Computed values

With ωB97M-V//r2SCAN+rVV10, we obtain for the reaction HfCl3* + F* → Hf vacancy + HfFCl3(g) at a top Hf atom (originally bonded to already come out onto the surface, 6.3 Å from its site, and has 6 F) on fluorinated monoclinic HfO2(-111), with 18.3 F per nm² (in a rebuilt form of the surface, 1.31 nm² cell) (remark: not checked against measurements; the surface has many rebuilt forms, and lower ones may exist; the surface is metastable, as it has a lower form) an etch product desorption energy of 2.83 eV.

With rev-vdW-DF2, we obtain for the reaction Sc(CH3)Cp2* + H* → ScCp2* + CH4* on Al/Sc-terminated Al3Sc(111) (remark: this method missed its lab check; the barrier may be far too high, as the path may not begin at the reactant's lowest pose) a reaction barrier referenced to the separately adsorbed reactants of 1.41 eV.

Calculations on the gas-phase reaction MoMe6 + H2O → MoMe5(OH) + CH4 with transition-state theory on PBE0-D3(BJ) (remark: not checked against measurements; the barrier from the reactants' complex may be much higher) yield a lg(k′/s⁻¹) at 200 °C and 100 Pa coreactant partial pressure, pseudo-first-order of -4.6, a lg(k′/s⁻¹) at 300 °C and 100 Pa coreactant partial pressure, pseudo-first-order of -3.4 and a lg(k′/s⁻¹) at 400 °C and 100 Pa coreactant partial pressure, pseudo-first-order of -2.6.

With PBE0-D3(BJ)//ωB97X-D3(BJ), we obtain for the gas-phase dissociative ionization e⁻ + Ti(NH2)3(NMe2) → Ti(NH2)3⁺ + NMe2 + 2 e⁻ (remark: not checked against measurements) a thermodynamic threshold energy at 0 K of 9.44 eV.

Calculations on the gas-phase ion-pair formation e⁻ + MoCl3(OiPr) → MoCl3⁻ + OiPr⁺ (rearranged) + e⁻ with ωB97M-V//ωB97X-D3(BJ) (remark: not checked against measurements) yield a thermodynamic threshold energy at 0 K of 6.38 eV.

Calculations on an In atom (neighbours O at 2.05, 2.13, 2.22 and 2.30 Å; H at 1.89 Å; nearest metal Ga at 2.95 Å; 1.89 Å from the defect) at an O vacancy holding one H (charge +1; as H on metal; the missing O was bonded to 2 In and 1 Zn; nearest metals In at 2.1 Å, In at 2.1 Å, Zn at 2.2 Å, In at 3.2 Å and Zn at 3.2 Å) in amorphous In-Ga-Zn oxide (In:Ga:Zn = 5:1:3) with DFT-r2SCAN (remark: such values missed their lab check, which had only other elements; a learned potential made the glass; the sign means little, as η is near 1) yield a C_Q (e²qQ/h) of ¹¹⁵In of 232 MHz and an electric-field-gradient (EFG) asymmetry η of 0.97.

Calculations on gaseous ZrH4 (name: zirconium tetrahydride) with binary-encounter-Bethe (BEB) theory on Hartree-Fock orbitals with an ωB97M-V threshold (remark: not checked against measurements; Hartree-Fock's electronic state may differ from DFT's) yield a peak total electron-impact ionisation cross-section of 7.10 Å² and an E(σ_max) for electron-impact ionization of 58 eV.

With r2SCAN molecular dynamics, we obtain for the recoil ejection of F from the surface of Si(100)-(2×1):Cl surface (one Cl per dimer atom) after substitution of F for Cl at 5.1 sites/nm² (kick along the outward normal to the F atom, which has 1 F-Si bond to the surface and lies 0.42 Å below the highest atom, 1.18 nm² cell at 0 K, one trajectory after a recoil of 6.879 eV) a restoring force on F at 6.75 fs of 4.08 eV/Å, a restoring force on F at 14.92 fs of 3.14 eV/Å, a restoring force on F at 25.41 fs of 1.96 eV/Å, a restoring force on F at 36.51 fs of 1.18 eV/Å and a restoring force on F at 52.93 fs of 0.43 eV/Å.

Calculations on a Fe-for-In substitution (Fe_In) in bixbyite In2O3 (charge +2, spin 3/2, on the In site with 6 O at a mean 2.18 Å, about S6 symmetry, nucleus: In with 6 O at 2.11 to 2.25 Å, 3.84 Å from the atom with the most spin, mean of 6 alike) with DD-PBE0 on HSE06 geometries (remark: the isotropic part lacks core polarization) yield an indium-115 isotropic HFC constant of 15.9 MHz and an anisotropic ¹¹⁵In hyperfine interaction constant b (A∥ = a + 2b) of 0.41 MHz.

Calculations on Al adatom on free-standing 1L 1H-MoS2 with a MoS6 nanopore (one Mo and all six S bonded to it absent) (where it lands) with r2SCAN+rVV10 (remark: this method missed its lab check) yield an out-of-plane distance from the center plane of the sheet of 0.00 angstrom.

Calculations on CH3CHCH(ads) → CH3CCH(ads) + H(ads) on Si-terminated RhSi(011) (MnP type, axes b < a < c) with r2SCAN+rVV10//rev-vdW-DF2 (remark: not checked against measurements) yield an energy change of the surface reaction, each species adsorbed on its own of 0.02 eV.

With CCSD(T)//ωB97X-D3(BJ), we obtain for the gas-phase ion-pair formation e⁻ + SiMe2(OH) → SiMe2⁺ + OH⁻ + e⁻ (remark: not checked against measurements) a thermodynamic threshold energy at 0 K of 10.35 eV.